With r2SCAN, we obtain for a (11-20)-oriented CaCdGeP2 surface (space group P63mc) (5.9 Å thick layer) (remark: doubtful: the gap is so narrow that the bands may be crossed or inverted) a calculated Eg of 0.06 eV.